- rhombohedral Al9CuRh5 in R3, P = 6 GPa: r²SCAN cell length a 7.098 Å, c-axis lattice parameter 15.13 Å, calculated density 6.196 g/cm³, average nearest-neighbor distance ⟨dNN⟩ 2.464 Å, shortest Cu–neighbor distance in the first coordination shell 2.493 Å, maximum first-shell bond length around copper 2.773 Å